Simulation summary

GeSi₂N₄ [Imma] by r2SCAN+D3(BJ) -> theoretical largest energy gap near the Fermi level 2.522 eV, theoretical gap between the highest occupied and lowest unoccupied levels 2.522 eV
ordered CdS₀.₅Se₀.₅ [P4̄m2], neutral Se monovacancy (VSe), cell size N_atoms = 32 by GGA-PBEsol -> theoretical largest energy gap near the Fermi level 1.006 eV, theoretical gap between the highest occupied and lowest unoccupied levels 1.006 eV